First-principles data

TiHf₂C₂O (110) surface in I4/mmm, 6.8 Å slab by MACE-MPA-0 (machine-learned potential) => surface energy 1.8 J m-2
ScHf2C3 in P-3m1 by SevenNet-0 (machine-learned potential) => lowest q = 0 optical phonon frequency ν_opt (minus sign if imaginary) 101.7 cm^-1
Nb₃TaP₄ in P1 by GGA-PBE => theoretical occupied-unoccupied gap 0.000 eV
RhAgO₂ (10-10) surface in P6₃/mmc, 5.3 Å slab by PW91 (remark: doubtful: it includes the strain energy of another functional's geometry) => surface energy 1.0 J m-2
Zn₃Cd₃S₄Se₂ in P3m1, neutral Va(Se) (next to 1 Cd and 3 Zn), supercell of 36 atoms by HSE06@PBE => theoretical largest energy gap near the Fermi level 1.826 eV, theoretical occupied-unoccupied gap 1.826 eV
SbGaSe2Te in R3m, sheet, 2 layers by PBE+D3(BJ) (remark: doubtful) => workfunction 4.1 eV
Al₃As₂Sb in Imm2 by PBE+D3(BJ) => theoretical largest energy gap near the Fermi level 1.173 eV, theoretical occupied-unoccupied gap 1.173 eV
AlGa₂N₃ in Cm, neutral Cuᵢ, 36-atom simulation cell, with respect to the elemental phases by LDA (remark: doubtful: it includes the strain energy of another functional's geometry) => defect formation enthalpy ΔHf 5.8 eV
wurtzite SiGe in P6₃mc, In(Si), substitution level 1/18 by GGA-PBEsol => length of lattice vector a 3.924 angstrom, c-axis lattice parameter 6.513 angstrom, average distance from the impurity site to the 4 nearest atoms 2.559 angstrom, relative change in mean atomic volume 1.393 %
chalcopyrite copper aluminum sulfide (110) surface, 7.6 Å slab by GLLB-SC => theoretical smallest valence-to-conduction band gap at the same k-point 3.961 eV; vs lab value: bulk CuAlS2 (chalcopyrite, I-42d): band gap 3.49 eV
VNbTaN₃ in Amm2, C(N) (next to 2 Ta and 4 V), 6.67% C-doped by r²SCAN (remark: doubtful) => mean density of states in a window of roughly ±0.4 eV centred on EF 0.198 states/eV per atom
beta-YDS (110) surface in C2/m, 16.3 Å slab by vdW-DF-cx => E_vac − E_CBM 1.9 eV
AlN in P-6m2, sheet, 3 layers by SCAN => ionization energy 5.3 eV; vs lab value: AlN (P63mc): ionisation energy 9.5 eV (air-exposed epitaxial film, unchanged after sputter and anneal, synchrotron ARUPS)
AlCu₂Co₂ (110) surface in Imm2, 8.3 Å slab by GGA-PBEsol => surface energy 1.8 J m-2
MoWC (11-20) surface in P3m1, 7.6 Å slab by WC => mean density of states in a window of roughly ±0.2 eV centred on EF 0.705 states/eV per atom
Mg4Sb2O in I4/mmm, (001) surface, 7.2 Å film by GGA-PBEsol => theoretical band gap Eg 0.0 eV
YAl2 in Fd-3m, Si substituting for Al, 1 in 16 by revTPSS (remark: doubtful: it includes the strain energy of another functional's geometry) => substitution energy E_sub -0.2 eV
LiZn in Pm-3m, (110) surface, 4.3 Å film by GGA-PBE => mean density of states in a window of roughly ±0.2 eV centred on EF 0.564 states/eV per atom
Ca₃S₂Se (11-20) surface in P-6m2, 8.0 Å slab by GGA-PBEsol => ionization energy 4.6 eV
corundum vanadium trioxide (0001) surface, 7.1 Å slab by GGA-PBEsol (remark: doubtful) => net spin moment 0.2 μB per atom
ZrHf₄Se₁₀ in C2/m, 2D sheet, number of layers: 1 by HSE06@PBE => ionization energy 6.0 eV
Ir2Ni, (0001) film, about 13 Å thick ({111} on the underlying cubic axes), with Rh for the outermost Ir by GGA-PBE => net spin moment 0.4 μB per atom
SnCdGe₂Te₂ in R3m, neutral Va(Ge) (next to 1 Cd and 3 Ge), 24-atom simulation cell, with respect to the elemental phases by PBE+D3(BJ) => defect formation enthalpy ΔHf 1.1 eV
GaInS₂ in Pmn2₁, neutral Va(In), supercell of 32 atoms by GGA-PBEsol (remark: doubtful) => total spin magnetic moment of the cell 0.207 μ_B, largest local magnetic moment (spin contribution) 0.028 μ_B
B2 MgAu (110) surface, 18.4 Å slab by LDA (VWN) (remark: doubtful: it includes the strain energy of another functional's geometry) => surface energy 1.0 J m-2
HgV₆Ge in Pm-3, neutral Hg(Ge), supercell of 32 atoms by GGA-PBEsol (remark: doubtful) => total spin magnetic moment of the cell 0.004 μ_B
GaAl3O6 in R3 by MACE-MPA-0 (machine-learned potential) => formation energy per atom -2.9 eV/atom
MnCsSb in P4/nmm, neutral Va(Sb), supercell of 24 atoms by r²SCAN (remark: doubtful) => total spin magnetic moment of the cell 0.333 μ_B, largest local magnetic moment (spin contribution) 4.245 μ_B
NbGe₃ in Pm-3n, neutral Va(Nb), supercell of 32 atoms by r²SCAN => average displacement of first-nearest-neighbor atoms away from the defect site 0.008 angstrom, largest displacement of a host atom 0.078 angstrom
W2MoS5Te in Cm, sheet, 2 layers by GGA-PBE => mh* (harmonic average over directions) 1.210 m_e
Os in P63/mmc, (10-10) surface, 14.2 Å film by GGA-PBE => mean density of states in a window of roughly ±0.2 eV centred on EF 0.955 states/eV per atom
Sc2O3 in R-3c by GGA-PBE => length of lattice vector a 5.361 angstrom, c-axis lattice parameter 14.33 angstrom, ρ 3.853 g/cm^3, avg. NN distance rNN 2.074 angstrom, average distance between Sc and its 6 nearest neighbours 2.143 angstrom; vs lab value: Sc2O3 (Ia-3): density 3.864 g/cm³ (powder, given as specific gravity)